CoNa₂GeO₄ in Pmn2₁, #31 (-1% equibiaxial strain in (100)) was studied in DFT-PBEsol, where its magnetic moment equals 0.38 Bohr magnetons per atom.